Computed values

1. Gd3P6Pd20 (No. 225): PBE+U largest spin moment on one atom 6.900 μB
2. ordered AlP0.4As0.6 (No. 119), at 2 GPa: mBJ onset of strong absorption (10 per μm) 3.844 eV, reflectance at 589 nm 24.13 %, refractive index at 589 nm 2.931, extinction coefficient at 589 nm 0.000, refractive index at 193 nm 1.658, extinction coefficient at 193 nm 2.951
3. C5H13Cl3N2Mn (P21): DFT (LDA) (remark: doubtful: it includes the strain energy of another functional's geometry) formation energy -0.45 eV per atom
4. FeSi2Ti2 (No. 127): DFT (r2SCAN) density of states within about 0.2 eV of the Fermi level 0.444 states/eV per atom, spin polarisation near the Fermi level -19.71 %, largest spin moment on one atom 2.270 μB
5. FeMn5 (No. 8), -1.6% biaxial strain in the (100) plane: MEAM (force field) volume 12.2 Å³ per atom
6. AlGaIn5P7 (No. 160), +1.2% biaxial strain in the (0001) plane: DFT (r2SCAN) lattice constant a 4.134 Å, lattice constant c 69.75 Å, density 4.283 g/cm³, mean distance to the nearest neighbour 2.482 Å, shortest distance from Al to its first shell of neighbours 2.356 Å, longest distance from Al to its first shell of neighbours 2.480 Å
7. MnNi2Ta (No. 139): BEEF-vdW formation energy -0.21 eV per atom
8. Ra2Sr2SiGe (P-4m2), on the lattice of Ba2Sr2SiGe: HSE12s calculated band gap 0.36 eV